With DFT-PBEsol, we obtain for Mo_3 cluster on TiN(111) with F at 100% of the next-layer N sites (minimum-energy configuration found, non-reacted with the surface) (remark: the same calculation in r2SCAN+rVV10 missed its lab check; rests on an intact structure that is metastable against reacting with the surface; an idealized termination) a binding energy per atom relative to isolated adatoms (positive = bound) of 2.78 eV, an energy required to detach a single atom from the cluster onto the bare surface as an isolated adatom of 3.68 eV, an excess energy per atom relative to the bulk metal of 4.28 eV and an Eb/n relative to isolated gas-phase atoms (positive = bound) of 2.84 eV.